When AuRhPt2Ba2B4 in C222, #21 is calculated with PBEsol, the bulk modulus is 90 GPa.

When RuCrNb2 in Fm-3m, #225 is calculated with LDA, the cell volume per atom is 14.6 Å^3/atom.

When ordered Cd0.4Zn0.6O in R-3m, #166 (on the lattice of Mg2Zn3O5) is calculated with r2SCAN, the average nearest-neighbour interatomic distance is 2.088 Å and the average distance from the Cd site to its 6 nearest neighbors is 2.233 Å.

We ran PET-OMat-S (machine-learned potential) on Ru3Ti2 in I4/mmm, #139 and found that its cell volume per atom is 14.6 Å^3/atom.

When CdSiN2 in I-42d (at 8 GPa) is calculated with HSE06, the theoretical min. direct gap is 3.907 eV.

We ran r2SCAN on Sn2MgS3 in I4/mmm, #139 and found that its theoretical band-gap energy is 0.69 eV.

When PbB2S3F2 in P31m, #157 is calculated with r²SCAN+rVV10 (remark: doubtful), the electron effective mass is 0.94 m_0.

When MnRuNiAl in F-43m (+0.75% uniaxial strain along [001]) is calculated with r2SCAN (remark: without LO-TO splitting), the highest-frequency Γ mode without LO–TO splitting is 324 cm-1.